According to DFT-HSE06, Al2NP (#160) (pressurized to 8 GPa) has a theoretical band gap of 0.3 eV. According to DFT-r2SCAN, HgGaC4N4S4 (#82) has a density of 2.788 g/cm³, a mean distance to the nearest neighbour of 1.471 Å, a lattice constant a of 11.09 Å, a lattice constant c of 4.873 Å and a mean distance from the Ga site to its 4 nearest neighbours of 1.860 Å.